Calculated properties

compound, space group, system, method, remark, result
TaWS3Te, "P3m1, trigonal", "substitutional vanadium on the Ta site, 1 of 4 replaced", r2SCAN+D3(BJ), -, density of electronic states g(E) within roughly 0.4 eV on either side of the Fermi level 0.398 states/eV per atom
Fe3Ge, "P63/mmc, hexagonal", "(0001) face, 8.1 Å thin film", LDA, -, magnetic moment per atom 1.23 μB/atom
SrPtGe3, "I4mm, tetragonal", "(100) face, 4.5 Å thin film", LDA, doubtful: it includes the strain energy of another functional's geometry, surface energy per unit area 0.98 J/m2
PbSi2Ge3, Imm2, "As substituting for Ge (next to 2 Pb and 2 Si), 6.67% As", r2SCAN, -, density of electronic states g(E) within roughly 0.4 eV on either side of the Fermi level 0.144 states/eV per atom
NaAu2, "I41/amd, tetragonal", "neutral Au vacancy, biaxial ε_∥ = -0.5% on (001), 24 atoms/cell", PBE+D4, -, density of electronic states g(E) within roughly 0.4 eV on either side of the Fermi level 0.272 states/eV per atom
Si2CGe, "Pmn21, orthorhombic", "neutral antisite Si on the C sublattice, supercell size: 32 atoms", PBE, -, mean radial displacement of the defect's first coordination shell (positive outward) 0.301 angstrom; maximum atomic displacement in the host lattice 0.313 angstrom
YNi2B2C, I4/mmm, "(100) surface, 5.3 Å film", PBE, -, density of electronic states g(E) within roughly 0.2 eV on either side of the Fermi level 0.549 states/eV per atom
CsCl-type CsBr, Pm-3m, "(110) surface, 18.0 Å film", PBEsol, -, surface energy per unit area 0.15 J/m2
Hf5CP2N2, "Cm, monoclinic", -, PBE, -, mean atomic volume 14.5 Å³ per atom
Ir3Pd, Pm-3m, -, PBE, -, mean atomic volume 14.7 Å³ per atom
half-Heusler MgCuSn, -, "substitutional Cd on the Mg site, 1 of 8 replaced", PBEsol, -, density of electronic states g(E) within roughly 0.4 eV on either side of the Fermi level 0.317 states/eV per atom
CrGaS2Br2, "Pmm2, orthorhombic", "substitutional Hg on the Ga site, dopant: Hg, 16.7%", LDA, -, total spin moment per cell 17 Bohr magnetons; largest local spin magnetic moment μ_spin 3.128 Bohr magnetons